Compound; Space group; Theory; Result; observed
KMo2O6; Pmmn; r2SCAN; E_f -2.09 eV per atom; -
tetragonal Ca2LaP2; I4mm; r2SCAN; E_f -1.27 eV per atom; -
Li3CuI4; P-43m; r2SCAN; E_f -1.08 eV per atom; -
cubic K2PbCl6; Fm-3m; HSEsol; V/N 28.4 Å³ per atom; -
cubic LaAg3(PO4)3; Fm-3c; r2SCAN; "density 4.59 g cm⁻³; E_compound − E_competing phases 56 meV atom⁻¹; E_coh 4.93 eV per atom"; -
ScCu4Si; F-43m; r2SCAN; V/N 13.4 Å³ per atom; -
tetragonal LuCo2Ge2; I4/mmm; r2SCAN; net magnetization 0.00 μ_B/atom; -
ε-ZrH2; I4/mmm; PBE; E_f -0.57 eV per atom; formation enthalpy -169 kJ/mol (single crystal, 298 K)
orthorhombic Cs2MgSn; Cmcm; mBJ; calculated difference between the lowest direct gap and the fundamental band gap in mBJ 0.00 eV; -
cubic SrReO3; Pm-3m; r2SCAN; E_f -2.32 eV per atom; -
tetragonal TaFe3; P4/mmm; r2SCAN; "density 11.31 g cm⁻³; E_coh 5.37 eV per atom; total DOS at the Fermi energy 0.59 per eV per atom"; -
monoclinic Tl3FeF6; P2_1/c; r2SCAN+U; "density 7.08 g cm⁻³; E_compound − E_competing phases -11 meV atom⁻¹"; -